Within r2SCAN meta-GGA, rhombohedral Co3RuSi4 [R3] is found to have a net magnetic moment μ of 0.0 Bohr magnetons per atom.

orthorhombic CuInHfS3 [Cmcm] was studied in r2SCAN meta-GGA, where its net magnetic moment μ equals 0.0 Bohr magnetons per atom.

monoclinic SiPOF5 [Cm] was studied in HSE06+D3, where its net magnetic moment μ equals 0.0 Bohr magnetons per atom.

rhombohedral trifluorosulfonium tetrafluoroborate ((SF3)(BF4)) [R3m] was studied in HSE06+D3, where its net magnetic moment μ equals 0.0 Bohr magnetons per atom.

MgBeGe2As4 [I-4] was studied in r2SCAN meta-GGA, where its net magnetic moment μ equals 0.0 Bohr magnetons per atom.

Within r²SCAN+rVV10, monoclinic Li2ScZrSb8O15N [C2] is found to have a net magnetic moment μ of 0.0 Bohr magnetons per atom.

hexagonal BeMo3O7 [P6_3] was studied in r²SCANh, where its net magnetic moment μ equals 0.0 Bohr magnetons per atom.

Within r2SCAN meta-GGA, MnFe3 [Fm-3m] is found to have a net magnetic moment μ of 2.9 Bohr magnetons per atom.

Within r2SCAN meta-GGA, PtTl [P6/mmm] is found to have a net magnetic moment μ of 0.0 Bohr magnetons per atom.

Within r2SCAN meta-GGA, tetragonal Na2InBO4 [I-4] is found to have a net magnetic moment μ of 0.0 Bohr magnetons per atom.

tetragonal Ti2Ni2Sn [P4/mbm] was studied in r2SCAN meta-GGA, where its net magnetic moment μ equals 0.0 Bohr magnetons per atom.

trigonal Li2HfP2 [P-3m1] was studied in r²SCAN+rVV10, where its net magnetic moment μ equals 0.0 Bohr magnetons per atom.